According to DFT-PBEsol, CuAu2SbSe4 [I-42m] (at 2 GPa) (remark: without LO-TO splitting) has a top zone-centre optical mode of 214 cm-1.